Computed values

compound; space group; method; result
ScRu4Ge3; I4/mmm; DFT-r2SCAN; states at the Fermi level 0.20 per eV per atom
In5Ga2Sn; P-1; DFT-r2SCAN; states at Fermi level with spin-orbit coupling 0.41 per eV per atom